Calculated properties

We ran HSE06 on r2SCAN geometries on a Ga atom (bonded to 4 O at 1.83 to 1.86 Å) (the highest in coupling of 3 such) in amorphous In-Ga oxide (In:Ga = 1:5) (defect-free, quenched sample 3) (remark: such values missed their lab check; a learned potential made the glass) and found that its nuclear quadrupole coupling constant C_Q of ⁷¹Ga is 14.2 MHz. When a Ga atom (bonded to 5 O at 1.87 to 1.98 Å) (the lower in coupling of 2 such) in a-In-Ga-O (cation ratio In:Ga = 1:2) (quenched, defect-free, sample ID 7) is calculated with DFT (r2SCAN) (remark: such values missed their lab check; a learned potential made the glass), the nuclear quadrupole coupling constant C_Q of ⁷¹Ga is 10.2 MHz and the η_Q is 0.67. When a Ga atom (neighbours O at 1.77, 1.85, 1.89 and 1.94 Å; nearest metal Ga at 2.79 Å; 2.57 Å from the defect) at an O vacancy (charge +2; the missing O was bonded to 3 Ga; nearest metals Ga at 1.6 Å, Ga at 2.2 Å, Ga at 2.6 Å, Ga at 3.3 Å and Ga at 3.4 Å) in a-Ga-Zn-O (cation ratio Ga:Zn = 5:1) is calculated with LAK on r2SCAN geometries (remark: such values missed their lab check; a learned potential made the glass; includes a lasting rearrangement of the glass; the sign means little, as η is near 1), the nuclear quadrupole coupling constant C_Q of ⁷¹Ga is 24.9 MHz and the η_Q is 0.93.